{"formula": "Ag2ZnGa2S5", "sg": "Cm", "case": "-0.5% biaxial strain in the (001) plane", "xc": "GGA-PBEsol", "volume per atom [Å3/atom]": 20.5}
{"formula": "PtCo₃Mn₄", "sg": "P4/mmm, #123", "xc": "PET-OMat-S (machine-learned potential)", "polycrystalline shear modulus in the Voigt-Reuss-Hill approximation [GPa]": 79.14, "Hill Young's modulus E_H [GPa]": 210.3, "elastic stiffness constant C11 [GPa]": 264.9, "elastic stiffness constant C12 [GPa]": 149.4, "elastic stiffness constant C13 [GPa]": 182.9, "elastic stiffness constant C33 [GPa]": 295.1}